First-principles data

Calculations on LaScV2O8 (I-4m2, tetragonal) with PBEsol+U yield a m_e* of 1.17 m_e.